Computed values

| Crystal | Symmetry | System | Functional | Remark | Result |
|---|---|---|---|---|---|
| alpha-quartz SiO2 | - | B dopant on a Si site next to a Ga dopant on a Si site, charge -1, C1 symmetry, local vibrational mode: the only one, in a phonon gap | RPBE at r2SCAN's lattice | its lab check passed, but had no case like this; may lie within the host's longitudinal optical band | ω_harm 871 1/cm |
| gaseous WO2Br⁻ | - | singlet, anion of: bromodioxotungsten | ωB97X-D3(BJ) | - | harmonic vibrational frequency of mode 1 of 6 (ascending order) 109 1/cm; harmonic vibrational frequency of mode 2 of 6 (ascending order) 126 1/cm; harmonic vibrational frequency of mode 3 of 6 (ascending order) 218 1/cm; harmonic vibrational frequency of mode 4 of 6 (ascending order) 336 1/cm; harmonic vibrational frequency of mode 5 of 6 (ascending order) 951 1/cm; harmonic vibrational frequency of mode 6 of 6 (ascending order) 1020 1/cm |
| ZnGaInO4 | P2/m | F interstitial, Ga and Zn ordered in rows, charge -1, Cs symmetry, local vibrational mode: the 2nd highest of 3, mostly of atoms other than the defect's F | PBEsol at r2SCAN's lattice | its lab check passed, but had no case like this | ω_harm 709 1/cm |
| ZrHfO4 | Pc | Y dopant on a Hf site next to the H interstitial, polar orthorhombic phase, Hf and Zr in alternate (001) planes, charge -2, C1 symmetry, local vibrational mode: the 3rd highest of 3 | DFT-r2SCAN | - | ω_harm 1117 1/cm; harmonic LVM frequency ω after D-for-H substitution at the defect 828 1/cm |
| β-Si3N4(0001) with 6.0 NH2 and 6.0 NH per nm² | - | band of the N-H stretch of weakly hydrogen-bonded NH bonded to two Si (2 modes per cell) at the reacting site before the step Mo(CO)6 → Mo(CO)5* + CO, 1.5 nm² cell | rev-vdW-DF2 | such values missed their lab check in r2SCAN+rVV10 | intensity-weighted band centre (harmonic) 3260 1/cm |
| Ge(110) covered with hydrogen except at the reacting site | - | gain peak (mostly the antisymmetric stretch of H bonded to Ge and Si) in the infrared difference spectrum (after less before, reacting groups only, field normal to the surface, 20 cm-1 line width) of the step SiH3* → SiH* + H2(g) (at two bonded surface atoms (Ge-SiH3 and Ge-H)), supercell cross-section 1.4 nm² | r2SCAN+rVV10 | the product may have lower forms | harmonic vibrational wavenumber ν̃ 1266 1/cm |
| alpha-Al2O3 | - | C dopant on an O site next to a Mg dopant on an Al site, charge +1, C1 symmetry, local vibrational mode: the only one | PBEsol at r2SCAN's lattice | its lab check passed, but had no case like this; may lie within the host's longitudinal optical band | ω_harm 904 1/cm |
| cassiterite (SnO2) | - | Sn vacancy next to the H interstitial, charge -3, C1 but nearly Cs symmetry, local vibrational mode: the highest of 3 found about its light atoms, mainly a stretch of O-H | RPBE at r2SCAN's lattice | further local modes may be missing | ω_harm 3444 1/cm |
| Si(100)-(2×1), with one H on each dimer atom | - | band of the symmetric C-H stretch of CH3 bonded to O (2 modes per cell) at the reacting site after the step Si-H* + Si(nPr)(OMe)3 → Si-Si(nPr)(OMe)2* + MeOH, 1.2 nm² cell | DFT-PBEsol | the product may have lower forms | intensity-weighted band centre (harmonic) 2879 1/cm |
| wurtzite AlN | P6_3mc | H interstitial, charge +1, C3v symmetry, local vibrational mode: the only one, mainly a stretch of N-H | HSE06 at r2SCAN's lattice | - | ω_harm 3638 1/cm |
| monoclinic HfO2 | - | Zr dopant on a Hf site next to the N interstitial, charge +3, C1 symmetry, local vibrational mode: the highest of 2 | DFT-r2SCAN | its lab check passed, but had no case like this; the structure may be metastable in r2SCAN | ω_harm 1029 1/cm; harmonic wavenumber for a supercell of 96 lattice sites with single-k-point sampling 1029 1/cm; harmonic vibrational frequency with the defect's ¹⁴N replaced by ¹⁵N 1004 1/cm |
| zincblende SiGe | - | F interstitial, an ordered alloy, charge -1, C3v symmetry, local vibrational mode: the 2nd highest of 3, in a phonon gap | DFT-r2SCAN | its lab check passed, but had no case like this; the cell may be too small; may depend on the cell's size and k-points | ω_harm 271 1/cm; harmonic wavenumber for ²⁸Si → ³⁰Si substitution at a site 1.85 Å from the F atom of the defect 268 1/cm |
| gaseous SeHF⁺ | - | doublet, cation of: fluorohydridoselenium | ωB97X-D3(BJ) | - | harmonic vibrational frequency of mode 1 of 3 (ascending order) 813 1/cm; harmonic vibrational frequency of mode 2 of 3 (ascending order) 914 1/cm; harmonic vibrational frequency of mode 3 of 3 (ascending order) 2384 1/cm |
| bixbyite In2O3 | Ia-3 | Mo on In's site next to interstitial O, charge +3, C1 symmetry, local vibrational mode: the only one found about its light atoms, mainly a stretch of O-O | PBEsol at r2SCAN's lattice | its lab check passed, but had no case like this; the defect has a further local mode, which wasn't calculated | ω_harm 927 1/cm |
| wurtzite ZnO | P63mc | vacancy of O next to interstitial H, charge +1, C3v symmetry, local vibrational mode: the highest of 2, 2-fold degenerate | HSE06 at r2SCAN's lattice | the H fills the vacancy | harmonic wavenumber for a supercell of 72 lattice sites with single-k-point sampling 896 1/cm |
| gaseous ReO2⁻ | - | triplet, anion of: rhenium dioxide | ωB97X-D3(BJ) | - | harmonic vibrational frequency of mode 1 of 3 (ascending order) 221 1/cm; harmonic vibrational frequency of mode 2 of 3 (ascending order) 934 1/cm; harmonic vibrational frequency of mode 3 of 3 (ascending order) 1011 1/cm |
| gaseous BFBr⁻ | - | singlet, anion of: bromofluoroboron | ωB97X-D3(BJ) | - | harmonic vibrational frequency of mode 1 of 3 (ascending order) 118 1/cm; harmonic vibrational frequency of mode 2 of 3 (ascending order) 306 1/cm; harmonic vibrational frequency of mode 3 of 3 (ascending order) 1211 1/cm |
| gaseous CHI2 | - | name: diiodomethyl radical | ωB97X-D3(BJ) | - | harmonic vibrational frequency of mode 1 of 6 (ascending order) 105 1/cm; harmonic vibrational frequency of mode 2 of 6 (ascending order) 134 1/cm; harmonic vibrational frequency of mode 3 of 6 (ascending order) 538 1/cm; harmonic vibrational frequency of mode 4 of 6 (ascending order) 769 1/cm; harmonic vibrational frequency of mode 5 of 6 (ascending order) 1145 1/cm; harmonic vibrational frequency of mode 6 of 6 (ascending order) 3263 1/cm |
| wurtzite GaN | - | N interstitial, charge -1, Cs symmetry, local vibrational mode: the highest of 5, mainly a stretch of N-N | HSE06 at r2SCAN's lattice | - | ω_harm 1120 1/cm |
| gaseous BrO2⁻ | - | singlet, anion of: bromine dioxide | ωB97X-D3(BJ) | - | harmonic vibrational frequency of mode 1 of 3 (ascending order) 306 1/cm; harmonic vibrational frequency of mode 2 of 3 (ascending order) 763 1/cm; harmonic vibrational frequency of mode 3 of 3 (ascending order) 782 1/cm |
| 4H-SiC | P6_3mc | C interstitial next to the N interstitial, 4H polytype, charge -1, C1 symmetry, local vibrational mode: the 3rd highest of 7 | RPBE at r2SCAN's lattice | - | ω_harm 1069 1/cm |
| gaseous CoClBr2⁻ | - | quartet, anion of: dibromochlorocobalt | ωB97X-D3(BJ) | - | harmonic vibrational frequency of mode 1 of 6 (ascending order) 64 1/cm; harmonic vibrational frequency of mode 2 of 6 (ascending order) 78 1/cm; harmonic vibrational frequency of mode 3 of 6 (ascending order) 96 1/cm; harmonic vibrational frequency of mode 4 of 6 (ascending order) 211 1/cm; harmonic vibrational frequency of mode 5 of 6 (ascending order) 294 1/cm; harmonic vibrational frequency of mode 6 of 6 (ascending order) 362 1/cm |
| hydroxylated MgO(111), with 13.1 bridging OH per nm² | - | band of the O-H stretch of weakly hydrogen-bonded OH bonded to three Mg and Mo (2 modes per cell) at the reacting site after the step O-H* + MoO2Cl2 → O-MoO2Cl* + HCl, supercell cross-section 0.9 nm² | r2SCAN+rVV10 | such values missed their lab check in r2SCAN+rVV10; the product may have lower forms | intensity-weighted band centre (harmonic) 3751 1/cm; harmonic frequency of the deuterated isotopologue (D replacing H) 2731 1/cm |
| monoclinic Ga2O3 | - | H interstitial, charge +1, Cs symmetry, local vibrational mode: the highest of 3, mainly a stretch of O-H | DFT-r2SCAN | rough, as the stretch pulls hard on its neighbours | ω_harm 2036 1/cm; harmonic LVM frequency ω after D-for-H substitution at the defect 1507 1/cm; harmonic frequency ω with an O atom 1.06 Å away from the defect's H labeled as ¹⁸O instead of ¹⁶O 2027 1/cm |
| zincblende GaAs | - | H interstitial, charge -1, C3v symmetry, local vibrational mode: the 2nd highest of 2, a bend or wag of H across its bond to Ga, 2-fold degenerate | RPBE at r2SCAN's lattice | - | harmonic wavenumber for a supercell of 64 lattice sites with single-k-point sampling 736 1/cm |
| gaseous SiHF2 | - | name: difluorosilyl radical | ωB97X-D3(BJ) | - | harmonic vibrational frequency of mode 1 of 6 (ascending order) 307 1/cm; harmonic vibrational frequency of mode 2 of 6 (ascending order) 756 1/cm; harmonic vibrational frequency of mode 3 of 6 (ascending order) 759 1/cm; harmonic vibrational frequency of mode 4 of 6 (ascending order) 860 1/cm; harmonic vibrational frequency of mode 5 of 6 (ascending order) 933 1/cm; harmonic vibrational frequency of mode 6 of 6 (ascending order) 2175 1/cm |